Crystal; Symmetry; Case; Method; Remark; Result
AgBiOSe; P4/nmm, No. 129; -; DFT-PBEsol; doubtful; "orientationally averaged electronic relative permittivity ε_r,∞ 13.83; directionally averaged long-wavelength refractive index 3.719"
Li2YScSe4; P2/m, No. 10; -; r2SCAN+D3(BJ)-ATM; -; "orientationally averaged electronic relative permittivity ε_r,∞ 6.639; directionally averaged long-wavelength refractive index 2.577"
Rb2MgGeTe4; I-42m, No. 121; biaxially strained by -0.8% in the (100) plane; DFT-PBEsol; doubtful; "orientationally averaged electronic relative permittivity ε_r,∞ 7.161; directionally averaged long-wavelength refractive index 2.676"
Ba2HgS2Br2; C2/m; -; DFT-PBEsol; -; "orientationally averaged electronic relative permittivity ε_r,∞ 3.880; directionally averaged long-wavelength refractive index 1.970"
RbK2LaBr6; R3, No. 146; biaxially strained by +1% in the (0001) plane, cell otherwise fixed; r2SCAN+D3(BJ); -; "orientationally averaged electronic relative permittivity ε_r,∞ 2.520; directionally averaged long-wavelength refractive index 1.587; optical birefringence (extraordinary minus ordinary) -0.004"
GaAlSe3; Cc, No. 9; constrained to the GaAlS3 lattice; DFT-r2SCAN; -; "orientationally averaged electronic relative permittivity ε_r,∞ 6.705; directionally averaged long-wavelength refractive index 2.589"
NH4At; Imm2, No. 44; biaxially strained by +1% in the (001) plane; DFT-PBEsol; -; "orientationally averaged electronic relative permittivity ε_r,∞ 3.277; directionally averaged long-wavelength refractive index 1.810"
diindium pentatelluride; I4/m, No. 87; -; DFT-PBEsol; doubtful; "orientationally averaged electronic relative permittivity ε_r,∞ 16.13; directionally averaged long-wavelength refractive index 4.016"
ordered BeZnSe1.5S0.5; Cm, No. 8; -; DFT-PBEsol; -; "orientationally averaged electronic relative permittivity ε_r,∞ 6.487; directionally averaged long-wavelength refractive index 2.547"
Ga2S2Te; I41md, No. 109; -; r2SCAN+D3(BJ)-ATM; -; "orientationally averaged electronic relative permittivity ε_r,∞ 5.832; directionally averaged long-wavelength refractive index 2.415; optical birefringence (extraordinary minus ordinary) -0.082"
CsK2Cu3As2; R-3m, No. 166; at p = 4 GPa; DFT-PBEsol; doubtful; "orientationally averaged electronic relative permittivity ε_r,∞ 9.946; directionally averaged long-wavelength refractive index 3.154"
KSrBi; F-43m, No. 216; -; DFT-PBEsol; doubtful; "orientationally averaged electronic relative permittivity ε_r,∞ 7.056; mean κ_lat (T = 300 K) 2.313 W/mK; isotropic average of the lattice thermal conductivity tensor at 300 K in the absence of isotopic disorder 2.320 W/mK; directionally averaged long-wavelength refractive index 2.656"